Task: estimate the r²SCAN result for an extra C atom in amorphous Ta50N32O18 (in one cell, at the highest saddle of the easiest endless path, with nearby atoms N 1.46, Ta 2.15, Ta 2.17, Ta 2.26, Ta 2.27, Ta 2.60 Å away) (remark: a learned potential made the glass; no mode is imaginary here, as the unstable one also moves the host).
Answer: vibrational frequency of C in the fixed host (lowest of three modes) 352 cm⁻¹, vibrational frequency of C in the fixed host (middle of three modes) 605 cm⁻¹ and vibrational frequency of C in the fixed host (highest of three modes) 763 cm⁻¹

Q: What does rev-vdW-DF2 give for interstitial carbon just below the tungsten (100) surface (1.2 C atoms/nm², most stable site 2.15 to 4.3 Å deep)?
A: The vibrational frequency of C in the fixed host (lowest of three modes) is 553 cm⁻¹, the vibrational frequency of C in the fixed host (middle of three modes) is 556 cm⁻¹ and the vibrational frequency of C in the fixed host (highest of three modes) is 980 cm⁻¹.

Task: estimate the rev-vdW-DF2 result for the transition state for diffusion of C into the Al-terminated γ-TiAl(110) surface (indices of the four-atom cell, 1.5 C atoms/nm², between its most stable site up to 2.15 Å deep and that 2.15 to 5 Å deep) (remark: a whole plane shifted sideways, so it may depend on the slab's size).
Answer: vibrational frequency of C in the fixed host (lower of two modes across the path) 376 cm⁻¹ and vibrational frequency of C in the fixed host (higher of two modes across the path) 806 cm⁻¹

Task: estimate the r²SCAN result for one additional C atom incorporated in an amorphous MoN matrix (in one cell, at the most stable site, with nearby atoms Mo 2.06, Mo 2.12, Mo 2.16, Mo 2.18, Mo 2.22, Mo 2.31 Å away) (remark: a most stable site has a host atom moved to another place, and a lower one may have been missed; a learned potential made the glass).
Answer: vibrational frequency of C in the fixed host (lowest of three modes) 397 cm⁻¹, vibrational frequency of C in the fixed host (middle of three modes) 625 cm⁻¹ and vibrational frequency of C in the fixed host (highest of three modes) 692 cm⁻¹

Task: estimate the r²SCAN result for one additional C atom incorporated in an amorphous W36Si14N50 matrix (in one cell, at the highest saddle of the easiest endless path, with nearby atoms N 1.29, W 2.18, W 2.28 Å away) (remark: a learned potential made the glass; no mode is imaginary here, as the unstable one also moves the host).
Answer: vibrational frequency of C in the fixed host (lowest of three modes) 337 cm⁻¹, vibrational frequency of C in the fixed host (middle of three modes) 602 cm⁻¹ and vibrational frequency of C in the fixed host (highest of three modes) 994 cm⁻¹

Task: estimate the r²SCAN result for one additional C atom incorporated in an amorphous W64B20N16 matrix (in one cell, at the highest saddle of the easiest endless path, with nearby atoms B 1.57, B 1.66, W 2.07, W 2.09, W 2.18 Å away) (remark: a learned potential made the glass; no mode is imaginary here, as the unstable one also moves the host).
Answer: vibrational frequency of C in the fixed host (lowest of three modes) 485 cm⁻¹, vibrational frequency of C in the fixed host (middle of three modes) 600 cm⁻¹ and vibrational frequency of C in the fixed host (highest of three modes) 786 cm⁻¹

Task: estimate the r²SCAN result for one additional C atom incorporated in an amorphous Ta50Si20N30 matrix (in one cell, at the highest saddle of the easiest endless path, with nearby atoms Si 1.91, Ta 2.11, Ta 2.15, Ta 2.33, Ta 2.53 Å away) (remark: a learned potential made the glass; no mode is imaginary here, as the unstable one also moves the host).
Answer: vibrational frequency of C in the fixed host (lowest of three modes) 180 cm⁻¹, vibrational frequency of C in the fixed host (middle of three modes) 536 cm⁻¹ and vibrational frequency of C in the fixed host (highest of three modes) 627 cm⁻¹